Calculations on the Zr_Hf-Al_Hf associate in monoclinic hafnium dioxide (P21/c, monoclinic) (charge 0, spin 1/2, about C1 symmetry, nucleus: O with 1 Al at 2.12 Å and 2 Hf at 2.29 Å, with the most spin) with DD-PBE0 on HSE06 geometries (remark: a lower, rearranged state exists) yield an isotropic ¹⁷O hyperfine coupling a of -47.3 MHz, an axial ¹⁷O hyperfine coupling b (A∥ = a + 2b) of -127 MHz, a quadrupole coupling eQVzz/h of ¹⁷O of -14.2 MHz and a net spin on the atom (in its Voronoi cell) of 0.863 electrons. Calculations on the Sc_Zr-N_O associate in monoclinic zirconium oxide (charge -1, spin 1/2, on the O site with 4 Zr at a mean 2.21 Å, about C1 symmetry, nucleus: O with 3 Zr at 2.05 to 2.18 Å, 2.83 Å from the atom with the most spin) with HSE (remark: this charge is never the stable one) yield an isotropic ¹⁷O hyperfine coupling a of -7.32 MHz, an axial ¹⁷O hyperfine coupling b (A∥ = a + 2b) of -4.78 MHz, a quadrupole coupling eQVzz/h of ¹⁷O of -0.62 MHz, a field-gradient asymmetry η of 0.48, a net spin on the atom (in its Voronoi cell) of 0.028 electrons and a net s spin on the atom (in its PAW sphere) of 0.001 electrons. Calculations on the Si_Al-La_Al associate in α-aluminium oxide (charge 0, spin 1/2, about C1 symmetry, nucleus: O with 3 Al at 1.81 to 2.01 Å, 2.35 Å from the atom with the most spin) with PBEsol on HSE06 geometries (remark: this charge is never the stable one) yield an isotropic ¹⁷O hyperfine coupling a of -96.5 MHz, an axial ¹⁷O hyperfine coupling b (A∥ = a + 2b) of -11.8 MHz, a quadrupole coupling eQVzz/h of ¹⁷O of 1.85 MHz and a net spin on the atom (in its Voronoi cell) of 0.092 electrons.